First-principles data

Task: estimate the PBEsol + Boltzmann transport with a constant mean free path result for CuSb2Y in No. 129 (r²SCAN geometry) (remark: the same calculation in r2SCAN missed its lab check; the mean Hall coefficient's sign depends on the scattering that is assumed; so anisotropic that a polycrystal's value can lie far from the mean).
Answer: ordinary low-field Hall coefficient RH for B ∥ a at 295 K (negative for electrons) 2.27 ×10⁻¹⁰ m³/C, ordinary Hall resistivity per unit field ρH/B at 295 K for weak B along c (negative for electron-like conduction) 2.30 ×10⁻¹⁰ m³/C and ordinary ⟨RH⟩ (295 K, B → 0, orientation average) 2.28 ×10⁻¹⁰ m³/C

Q: What does HSE give for interstitial Co in monoclinic HfO2 in P21/c (charge +3, spin 1, about Ci symmetry, nucleus: Hf with 7 O at 2.02 to 2.22 Å and 1 Co at 2.59 Å, 2.59 Å from the atom with the most spin, mean of 2 alike)?
A: The spin density integrated over the atom's Voronoi cell is -0.001 electrons and the atomic d spin population ρd (PAW sphere) is -0.001 electrons.